DFT results

An O atom (neighbours Ga at 1.84 Å (which has 4 O), Ga at 1.99 Å (5 O), In at 2.19 Å (5 O); H at 1.93 Å; 1.93 Å from the defect) at interstitial H (charge 0; as H on metal; nearest metals Ga at 2.1 Å, Ga at 2.2 Å, Ga at 2.9 Å, Ga at 2.9 Å and In at 3.1 Å) in indium gallium oxide (amorphous, 1 In per 5 Ga) was studied in LAK on r²SCAN geometries (remark: a learned potential made the glass; the structure isn't a minimum in HSE06; this form is never the stable one in HSE06), where its s-channel spin population in the atom's projector augmented-wave sphere equals 0.009 electrons and its atomic p spin population (PAW sphere) equals 0.190 electrons.
Within LAK on r²SCAN geometries, an In atom (neighbours O at 2.08, 2.08, 2.13, 2.15 and 2.52 Å; nearest metal Ga at 3.14 Å; 2.33 Å from the defect) at an O vacancy (charge +1; the missing O was bonded to 2 In and 1 Ga; nearest metals Ga at 1.7 Å, In at 2.3 Å, In at 2.3 Å, Ga at 3.3 Å and Zn at 3.3 Å) in amorphous InGaZnO4 of low density (4.75 g/cm³) (remark: a learned potential made the glass; this form is never the stable one in HSE06) is found to have a s-channel spin population in the atom's projector augmented-wave sphere of 0.010 electrons, an atomic p spin population (PAW sphere) of 0.002 electrons and a d-orbital spin population in the atom's PAW sphere of 0.001 electrons.
An In atom (neighbours O at 2.10, 2.11, 2.14, 2.19 and 2.33 Å; nearest metal Zn at 2.90 Å; 1.91 Å from the defect) at an O vacancy (charge +1; the missing O was bonded to 2 In, 1 Ga and 1 Zn; nearest metals In at 1.7 Å, In at 1.9 Å, Ga at 2.2 Å, Zn at 3.0 Å and Ga at 3.4 Å) in amorphous In-Ga-Zn oxide (In:Ga:Zn = 3:1:2) was studied in LAK on r²SCAN geometries (remark: a learned potential made the glass; it may ionize in a larger cell; this form is never the stable one in HSE06), where its s-channel spin population in the atom's projector augmented-wave sphere equals 0.032 electrons, its atomic p spin population (PAW sphere) equals 0.040 electrons and its d-orbital spin population in the atom's PAW sphere equals 0.011 electrons.
A Ga atom (neighbours O at 1.86, 1.86, 1.88 and 1.89 Å; nearest metal Ga at 3.09 Å; 4.24 Å from the defect) at an O vacancy (charge +1; the missing O was bonded to 2 Ga and 2 Zn; nearest metals Ga at 1.8 Å, Zn at 2.0 Å, Zn at 2.2 Å, Ga at 2.3 Å and Ga at 3.2 Å) in gallium zinc oxide (amorphous, 5 Ga per 1 Zn) was studied in HSE06 on r²SCAN geometries (remark: a learned potential made the glass; this form is never the stable one in HSE06), where its s-channel spin population in the atom's projector augmented-wave sphere equals 0.004 electrons, its atomic p spin population (PAW sphere) equals 0.002 electrons and its d-orbital spin population in the atom's PAW sphere equals 0.001 electrons.